Simulation summary

compound; space group; method; result
ordered BeI₀.₅Br₁.₅; Cm, No. 8; GW (G0W0@PBEsol); computed band gap 7.00 eV
FeCo₃; Pmm2, No. 25; PBEsol; net spin moment 1.80 μB/atom